RPBE run on hafnium nickel silicide (HfNi2Si2) (I4/mmm, #139), (100) slab, 3.8 Å film finished: density of states within about 0.2 eV of the Fermi level = 0.567 states/eV per atom
DFT (LDA) run on cobalt nickel silicide (CoNiSi4) (R-3m, #166), (10-10) slab, 6.5 Å film finished: density of states within about 0.2 eV of the Fermi level = 0.519 states/eV per atom